calcium gold zinc antimonide (Ca3Au2Zn2Sb4) in P-3m1; PBEsol; formation energy -0.64 eV/atom
niobium vanadium nitride (NbVN2) in Fdd2; vdW-DF; formation energy -1.31 eV/atom
F2 Mo1 O1 Tl1 in Imma, Imma order; RPA@r²SCAN (remark: doubtful: it includes the strain energy of another functional's geometry); formation energy -1.70 eV/atom
C1 Si2 Sn9 in P3m1; PBEsol+SOC (remark: doubtful: it includes the strain energy of another functional's geometry); formation energy 0.38 eV/atom
zirconium titanium germanide (Zr2Ti2Ge3) in C2/m; SCAN (remark: doubtful: it includes the strain energy of another functional's geometry); formation energy -0.44 eV/atom
AgCu2ZrSe4 in I-42m; SevenNet-l3i5 (machine-learned potential); formation energy -0.47 eV/atom
intermetallic Ta8CoPd3 in P4/mmm; PBEsol; formation energy -0.19 eV/atom
intermetallic CaPt2AlGa in P4/nmm; HSE06 (remark: doubtful: it includes the strain energy of another functional's geometry); formation energy -1.06 eV/atom
Ge1 Se1 Sn1 Te1 in Pmmm; WC (remark: doubtful: it includes the strain energy of another functional's geometry); formation energy -0.24 eV/atom
Hf3 N2 Te2 Zr1 in P3m1; LDA (remark: doubtful: it includes the strain energy of another functional's geometry); formation energy -1.32 eV/atom
intermetallic Co2Pt3Ni2 in R3m; SevenNet-l3i5 (machine-learned potential); formation energy 0.06 eV/atom
LaAlS3 in R-3c; PBEsol+D3; formation energy -1.79 eV/atom